Simulation summary

## 4H-SiC [P63mc], Fe on Si's site, 4H polytype, charge 0, spin 2, on the hexagonal site of Si, about Cs symmetry, nucleus: C with 3 Si at 1.86 Å and 1 Fe at 1.98 Å, 1.98 Å from the atom with the most spin
PBEsol on HSE06 geometries results
A_iso(¹³C): 5.58 MHz
¹³C anisotropic hyperfine parameter b (A∥ = a + 2b): 3.44 MHz
spin-up minus spin-down electron count in the atom's Voronoi cell: 0.186 electrons